Crystal	Space group	System	Theory	Remark	Interatomic distance of the most elongated Ru-Si neighbor pair at 22.5% strain in tension [Å]	Interatomic distance of the most elongated Ru-Si neighbor pair at 25% strain in tension [Å]	Interatomic distance of the most elongated Ru-Si neighbor pair at 27.5% strain in tension [Å]	Interatomic distance of the most elongated Ru-Si neighbor pair at 30% strain in tension [Å]	Interatomic distance of the most elongated Ru-Si neighbor pair at 32.5% strain in tension [Å]
RuSi	Pm-3m, no. 221	uniaxial tension along [111] superimposed on a constant hydrostatic tensile stress of 2 GPa, other stress components relaxed, stress and strain relative to the hydrostatic state	r2SCAN	past the first instability in r2SCAN	3.098	3.161	3.225	3.288	3.351